First-principles data

Fr1 Pb1 Sb1 (space group C2/m), Bi at the Sb position, 1 out of 12; DFT-PBEsol; substitution energy E_sub: 0.13 eV
Ga5 Ir1 Zr3 (space group P31m), Sn at the Ga position (12-fold site), 1 out of 15; DFT-r2SCAN; substitution energy E_sub: 1.04 eV
Mg2 Se2 Te3 Zn3 (space group Cm), Cu at the Zn position (site 1 of 3), 1 out of 9; DFT-HSE06; substitution energy E_sub: 1.44 eV
Ba1 P1 Pt2 (space group I41/amd), As at the P position, 1 out of 8; DFT-r2SCAN; substitution energy E_sub: 0.53 eV
Ta2WMoSe8 (space group P1), S substituting for Se (site 7 of 8), 1 in 16; optB88-vdW (remark: doubtful: it includes the strain energy of another functional's geometry); substitution energy E_sub: -0.81 eV
SrAl4O7 (strontium dialuminate) (space group C2/c), Na at the Al position (site 1 of 2), 1 out of 8; DFT-PBEsol; substitution energy E_sub: 8.20 eV
Ba3Zn2Sn2 (space group C2/m), Y substituting for Ba (8-fold site), 1 in 12; r2SCAN+SOC (remark: doubtful: it includes the strain energy of another functional's geometry); substitution energy E_sub: 0.22 eV
In2 O1 Y4 (space group P21/m), C at the O position, 1 out of 4; DFT-HSE06; substitution energy E_sub: 6.35 eV